{"compound": "Pnma CaSnO3(100) on F-43m BP(110)", "method": "r²SCAN+rVV10", "interfacial work of separation [J/m^2]": 2.47, "minimum atom–atom distance between film and substrate [angstrom]": 1.45, "interface dipole potential step ΔV [eV]": -1.57}
{"compound": "hexagonal C(0001) on cubic K3OI(100)", "method": "r²SCAN+rVV10", "remark": "this method failed a lab check: work of separation", "interfacial work of separation [J/m^2]": 0.401}
{"compound": "hexagonal BN(0001) on monoclinic In2Ge2O7(010)", "method": "r²SCAN+rVV10", "interfacial work of separation [J/m^2]": 0.471, "minimum atom–atom distance between film and substrate [angstrom]": 2.66, "interface dipole potential step ΔV [eV]": -0.798}
{"compound": "tetragonal BaSe3(001) on cubic BaS(100)", "method": "r²SCAN+rVV10", "interfacial work of separation [J/m^2]": 0.377, "minimum atom–atom distance between film and substrate [angstrom]": 2.31, "interface dipole potential step ΔV [eV]": 1.40}
{"compound": "tetragonal SnO(001) on cubic ZnTe(100)", "method": "r²SCAN+rVV10", "interfacial work of separation [J/m^2]": 0.250, "minimum atom–atom distance between film and substrate [angstrom]": 2.82, "interface dipole potential step ΔV [eV]": -0.961}
{"compound": "R-3m Ba2PCl(0001) on Fm-3m HfO2(111)", "method": "r²SCAN+rVV10", "interfacial work of separation [J/m^2]": 0.422, "minimum atom–atom distance between film and substrate [angstrom]": 2.54, "interface dipole potential step ΔV [eV]": -0.110}
{"compound": "orthorhombic KAuO2(010) on orthorhombic BaZnOS(010), fit 2", "method": "r²SCAN+rVV10", "interfacial work of separation [J/m^2]": 0.224, "minimum atom–atom distance between film and substrate [angstrom]": 3.07, "interface dipole potential step ΔV [eV]": -0.191}
{"compound": "cubic BeSe(111)A on rhombohedral YOF(0001)", "method": "r²SCAN+rVV10", "interfacial work of separation [J/m^2]": 1.03, "minimum atom–atom distance between film and substrate [angstrom]": 1.64, "interface dipole potential step ΔV [eV]": 1.45}
{"compound": "cubic AlSb(100) on tetragonal AlInAs2(100) [zincblende (110)]", "method": "r²SCAN+rVV10", "interfacial work of separation [J/m^2]": 1.31, "minimum atom–atom distance between film and substrate [angstrom]": 2.39, "interface dipole potential step ΔV [eV]": 0.789}
{"compound": "cubic Al(100) on cubic MgIn2S4(100)", "method": "r²SCAN+rVV10", "remark": "this method failed a lab check: work of separation", "interfacial work of separation [J/m^2]": 1.06}
{"compound": "cubic LaRu2(111) on tetragonal NbIr(110)", "method": "r²SCAN+rVV10", "interfacial work of separation [J/m^2]": 3.49, "minimum atom–atom distance between film and substrate [angstrom]": 2.45, "contact potential difference Φ(LaRu2) − Φ(NbIr) [eV]": -1.70}
{"compound": "orthorhombic Bi2O2S(021) on rhombohedral KHoS2(0001)", "method": "r²SCAN+rVV10", "interfacial work of separation [J/m^2]": 0.697, "minimum atom–atom distance between film and substrate [angstrom]": 2.61, "interface dipole potential step ΔV [eV]": 2.33}
{"compound": "cubic KZnF3(100) on trigonal La2O3(0001)", "method": "r²SCAN+rVV10", "interfacial work of separation [J/m^2]": 0.997, "minimum atom–atom distance between film and substrate [angstrom]": 1.87, "interface dipole potential step ΔV [eV]": -0.0857}
{"compound": "Ia-3 Y2O3(110) on Fm-3m HfO2(110)", "method": "r²SCAN+rVV10", "interfacial work of separation [J/m^2]": 3.32, "minimum atom–atom distance between film and substrate [angstrom]": 2.08, "interface dipole potential step ΔV [eV]": -1.29}
{"compound": "rhombohedral BiFeO3(11-20) on cubic SrTiO3(110)", "method": "r²SCAN+rVV10", "interfacial work of separation [J/m^2]": 2.72, "minimum atom–atom distance between film and substrate [angstrom]": 1.91, "interface dipole potential step ΔV [eV]": 0.597}
{"compound": "trigonal Ta2C(01-11) on orthorhombic YScO3(001)", "method": "r²SCAN+rVV10", "remark": "this method failed a lab check: work of separation", "interfacial work of separation [J/m^2]": 2.11}